Simulation summary

Q: What does r²SCAN give for a (010) slab of AlMn<sub>2</sub>O<sub>6</sub> in Cmmm?
A: The electron work function is 7.06 eV.

Q: What does HSE give for Zr<sub>2</sub>ZnLi<sub>2</sub>N<sub>4</sub> in P3m1?
A: The theoretical energy gap is 1.77 eV.